Simulation summary

Sn on the Al site at the Σ3 (111)[1-10] symmetric tilt grain boundary of CsCl-type RuAl (GB solute coverage = 1.62 atoms nm⁻²) was studied in RPBE (remark: not checked against measurements), where its segregation energy from the same sort of site in bulk RuAl (negative if bound) (most stable site) equals -0.29 eV.